Computed values

| crystal | case | method | remark | result |
|---|---|---|---|---|
| solution equilibrium [Ga(H2O)6]^3+ + C5H7O2^- <=> [Ga(C5H7O2)(H2O)4]^2+ + 2 H2O with water as the solvent | ligand, in any protonation state: acetylacetonate | r2SCAN-D4/SMD//B3LYP-D4 with 12 explicit outer waters | the same calculation in ωB97M-V/SMD missed its lab check; the method's mean absolute error on like measurements is 1.9 log units | log10 of the complex formation constant at 25 °C 11.8 |
| substitution of CH2N5⁻ for H2O in aqueous [Ru(H2O)6]³⁺ to form [Ru(CH3N5)(OH)(H2O)4]²⁺ | ligand, in any protonation state: 5-aminotetrazolate | ωB97M-V/C-PCM//B3LYP-D4 with no outer waters | the same calculation in ωB97M-V/SMD missed its lab check | log10 of the complex formation constant at 25 °C 32.2 |
| displacement of H2O from [In(H2O)6]³⁺ by C2H4N4 to form [In(C2H4N4)(H2O)5]³⁺ in aqueous solution | ligand, in any protonation state: 3-amino-1,2,4-triazole | DLPNO-CCSD(T)/CBS//B3LYP-D4 plus ωB97M-V/SMD solvation with no outer waters | the same calculation in ωB97M-V/SMD missed its lab check; the method's mean absolute error on like measurements is 9.5 log units | log10 of the complex formation constant at 25 °C 4.0 |
| stepwise complex formation equilibrium [PbCl2(H2O)] + Cl⁻ ⇌ [PbCl3]⁻ + H2O in aqueous medium | - | r2SCAN-D4/SMD//B3LYP-D4 with no outer waters | the same calculation in ωB97M-V/SMD missed its lab check; the method's mean absolute error on like measurements is 8.8 log units | log10 of the complex formation constant at 25 °C 7.5 |
| solution equilibrium [In(H2O)6]^3+ + C3H6NO2^- <=> [In(C3H6NO2)(H2O)4]^2+ + 2 H2O with water as the solvent | ligand, in any protonation state: L-alaninate | LC-ωPBE-D3(BJ)/SMD//B3LYP-D4 with no outer waters | the same calculation in ωB97M-V/SMD missed its lab check; the method's mean absolute error on like measurements is 8.8 log units | log10 of the complex formation constant at 25 °C 20.4 |
| solution-phase equilibrium NO3⁻ + [Ca(H2O)8]²⁺ ⇌ [Ca(NO3)(H2O)6]⁺ + 2 H2O (solvent: water) | ligand, in any protonation state: nitrate | ωB97M-V/SMD//B3LYP-D4 with 12 explicit outer waters | this method missed its lab check; the method's mean absolute error on like measurements is 1.8 log units | log10 of the complex formation constant at 25 °C 3.6; ΔG° of reaction at 25 °C -20.3 kJ mol⁻¹ |
| aqueous-phase ligand exchange [Ca(H2O)9]²⁺ + C6H5O7³⁻ → [Ca(C6H5O7)(H2O)5]⁻ + 4 H2O | ligand, in any protonation state: citrate | PBE0-D3(BJ)/SMD//B3LYP-D4 with no outer waters | the same calculation in ωB97M-V/SMD missed its lab check; the method's mean absolute error on like measurements is 8.8 log units | log10 of the complex formation constant at 25 °C 17.8 |
| [Cu(H2O)6]²⁺ + C4H4O5²⁻ = [Cu(C4H4O5)(H2O)5] + H2O (aqueous) | ligand, in any protonation state: L-malate | r2SCAN-D4/SMD//B3LYP-D4 with no outer waters | the same calculation in ωB97M-V/SMD missed its lab check; the method's mean absolute error on like measurements is 8.8 log units | log10 of the complex formation constant at 25 °C 16.0 |
| the aqueous equilibrium [Ga(H2O)6]³⁺ + NO3⁻ ⇌ [Ga(NO3)(H2O)5]²⁺ + H2O | ligand, in any protonation state: nitrate | PBE0-D3(BJ)/SMD//B3LYP-D4 with 12 explicit outer waters | the same calculation in ωB97M-V/SMD missed its lab check; the method's mean absolute error on like measurements is 2.2 log units | log10 of the complex formation constant at 25 °C 0.2 |
| reaction [Fe(H2O)6]²⁺ + C2H6O7P2²⁻ ⇌ [Fe(C2H6O7P2)(H2O)4] + 2 H2O in aqueous solution | ligand, in any protonation state: 1-hydroxyethane-1,1-diphosphonate | ωB97M-V/SMD//B3LYP-D4 with no outer waters | this method missed its lab check; the method's mean absolute error on like measurements is 8.1 log units | log10 of the complex formation constant at 25 °C 14.0; ΔG° of reaction at 25 °C -80.0 kJ mol⁻¹ |
| solution equilibrium [Co(H2O)6]^3+ + C2H4NO2^- <=> [Co(C2H4NO2)(H2O)4]^2+ + 2 H2O with water as the solvent | ligand, in any protonation state: glycinate | ωB97M-V/SMD//B3LYP-D4 with 12 explicit outer waters | this method missed its lab check; the method's mean absolute error on like measurements is 1.8 log units | log10 of the complex formation constant at 25 °C 18.6; ΔG° of reaction at 25 °C -106.2 kJ mol⁻¹ |
| aqueous-phase ligand exchange [Ag(H2O)5]⁺ + NO3⁻ → [Ag(NO3)(H2O)3] + 2 H2O | ligand, in any protonation state: nitrate | ωB97M-V/SMD//B3LYP-D4 with no outer waters | this method missed its lab check; the method's mean absolute error on like measurements is 8.1 log units; a structure keeps a stray imaginary mode | log10 of the complex formation constant at 25 °C 1.4; ΔG° of reaction at 25 °C -8.1 kJ mol⁻¹ |
| the aqueous equilibrium [SnF4(H2O)2] + F⁻ ⇌ [SnF5(H2O)]⁻ + H2O | - | r2SCAN-D4/SMD//B3LYP-D4 with no outer waters | the same calculation in ωB97M-V/SMD missed its lab check; the method's mean absolute error on like measurements is 8.8 log units | log10 of the complex formation constant at 25 °C 21.8 |
| aqueous equilibrium [Co(SO4)(H2O)5] + SO4²⁻ ⇌ [Co(SO4)2(H2O)4]²⁻ + H2O | ligand, in any protonation state: sulfate | ωB97M-V/SMD//B3LYP-D4 with no outer waters | this method missed its lab check; the method's mean absolute error on like measurements is 8.1 log units | log10 of the complex formation constant at 25 °C 6.9; ΔG° of reaction at 25 °C -39.3 kJ mol⁻¹ |
| the aqueous equilibrium [Zn(H2O)6]²⁺ + C2H3N3 ⇌ [Zn(C2H3N3)(H2O)5]²⁺ + H2O | ligand, in any protonation state: 1,2,4-triazole | ωB97M-V/SMD//B3LYP-D4 with no outer waters | this method missed its lab check; the method's mean absolute error on like measurements is 8.1 log units | log10 of the complex formation constant at 25 °C 1.4; ΔG° of reaction at 25 °C -8.1 kJ mol⁻¹ |
| ligand substitution [Zn(H2O)6]²⁺ + HO2⁻ ⇄ [Zn(HO2)(H2O)5]⁺ + H2O in aqueous medium | ligand, in any protonation state: peroxide | ωB97M-V/SMD//B3LYP-D4 with no outer waters | this method missed its lab check; the method's mean absolute error on like measurements is 8.1 log units | log10 of the complex formation constant at 25 °C 9.6; ΔG° of reaction at 25 °C -54.9 kJ mol⁻¹ |
| solution equilibrium [Al(H2O)6]^3+ + C6H5O3^- <=> [Al(C6H5O3)(H2O)4]^2+ + 2 H2O with water as the solvent | ligand, in any protonation state: maltolate | PBE0-D3(BJ)/SMD//B3LYP-D4 with no outer waters | the same calculation in ωB97M-V/SMD missed its lab check; the method's mean absolute error on like measurements is 8.8 log units | log10 of the complex formation constant at 25 °C 24.9 |
| aqueous-phase conversion of [Ru(H2O)6]³⁺ to [Ru(C4H3O4)(OH)(H2O)4]⁺ by uptake of C4H2O4²⁻ and loss of H2O | ligand, in any protonation state: maleate | ωB97M-V/SMD//B3LYP-D4 with no outer waters | this method missed its lab check; the method's mean absolute error on like measurements is 8.1 log units | log10 of the complex formation constant at 25 °C 24.6; ΔG° of reaction at 25 °C -140.4 kJ mol⁻¹ |
| reaction of [Zn(H2O)6]²⁺ with C2H4N4 in water to give [Zn(C2H4N4)(H2O)5]²⁺ and H2O | ligand, in any protonation state: 3-amino-1,2,4-triazole | PBE0-D3(BJ)/SMD//B3LYP-D4 with no outer waters | the same calculation in ωB97M-V/SMD missed its lab check; the method's mean absolute error on like measurements is 8.8 log units | log10 of the complex formation constant at 25 °C 2.6 |
| the aqueous equilibrium [HfF5(H2O)2]⁻ + F⁻ ⇌ [HfF6]²⁻ + 2 H2O | - | DLPNO-CCSD(T)/CBS//B3LYP-D4 plus ωB97M-V/SMD solvation with no outer waters | the same calculation in ωB97M-V/SMD missed its lab check; the method's mean absolute error on like measurements is 9.5 log units | log10 of the complex formation constant at 25 °C 21.7 |
| aqueous-phase ligand exchange [Bi(HO2)2(H2O)4]⁺ + HO2⁻ → [Bi(HO2)2(H2O2)(OH)] + 3 H2O | ligand, in any protonation state: peroxide | r2SCAN-D4/SMD//B3LYP-D4 with no outer waters | the same calculation in ωB97M-V/SMD missed its lab check; the method's mean absolute error on like measurements is 8.8 log units | log10 of the complex formation constant at 25 °C 17.6 |
| aqueous-phase conversion of [Au(H2O)4]³⁺ to [Au(C3H3O4)(OH)(H2O)2]⁺ by uptake of C3H2O4²⁻ and loss of H2O | ligand, in any protonation state: malonate | ωB97M-V/SMD//B3LYP-D4 with 12 explicit outer waters | this method missed its lab check; the method's mean absolute error on like measurements is 1.8 log units | log10 of the complex formation constant at 25 °C 14.2; ΔG° of reaction at 25 °C -80.9 kJ mol⁻¹ |
| solution equilibrium [Ga(H2O)6]^3+ + C3H5O3^- <=> [Ga(C3H5O3)(H2O)4]^2+ + 2 H2O with water as the solvent | ligand, in any protonation state: L-lactate | PBE0-D3(BJ)/SMD//B3LYP-D4 with 12 explicit outer waters | the same calculation in ωB97M-V/SMD missed its lab check; the method's mean absolute error on like measurements is 2.2 log units | log10 of the complex formation constant at 25 °C 8.1 |
| solution-phase equilibrium C3H3N2⁻ + [Sn(H2O)5]²⁺ ⇌ [Sn(C3H4N2)(OH)(H2O)2]⁺ + 2 H2O (solvent: water) | ligand, in any protonation state: pyrazole | LC-ωPBE-D3(BJ)/SMD//B3LYP-D4 with no outer waters | the same calculation in ωB97M-V/SMD missed its lab check; the method's mean absolute error on like measurements is 8.8 log units | log10 of the complex formation constant at 25 °C 25.8 |